Calculations on an ordered monolayer of the phosphonic acid C8H19O3P (R-PO(OH)2 → RPO3H* + ½ H2, R = octyl) on bare NiAl(110) with BEEF-vdW on rev-vdW-DF2 geometries (remark: this kind of calculation missed its lab check) yield a packing density with the lowest energy per molecule (out of 3.46 and 4.33) of 4.33 molecules/nm².

Calculations on an ordered monolayer of the alcohol C10H5F17O (R-OH → RO* + H*, R = 1H,1H,2H,2H-perfluorodecyl, H* on a surface anion) on bare AlN(10-10) with BEEF-vdW on rev-vdW-DF2 geometries (remark: this kind of calculation missed its lab check) yield a packing density with the lowest energy per molecule (out of 2.16, 2.59 and 3.24) of 3.24 molecules/nm².

With r2SCAN+rVV10 on rev-vdW-DF2 geometries, we obtain for an ordered monolayer of the sulfonic acid C6H6O3S (R-SO3H → RSO3* + ½ H2, R = phenyl) on adsorbate-free Ru(0001) surface (remark: this kind of calculation missed its lab check) a packing density with the lowest energy per molecule (out of 3.17, 3.97 and 4.54) of 4.54 molecules/nm².

Calculations on an ordered monolayer of the alkyne C14H26 (R-C≡CH → RCC* + ½ H2, R = dodecyl) on adsorbate-free Ta(110) surface with optB88-vdW on rev-vdW-DF2 geometries (remark: this kind of calculation missed its lab check) yield a packing density with the lowest energy per molecule (out of 3.72, 4.35 and 5.21) of 3.72 molecules/nm².

With rev-vdW-DF2, we obtain for an ordered monolayer of the alkyne C12H5F17 (R-C≡CH → RCC* + ½ H2, R = 1H,1H,2H,2H-perfluorodecyl) on bare RuAl(110) (remark: this kind of calculation missed its lab check; r2SCAN+rVV10's magnetism here may be an artefact) a packing density with the lowest energy per molecule (out of 2.28, 2.66 and 3.19) of 2.66 molecules/nm².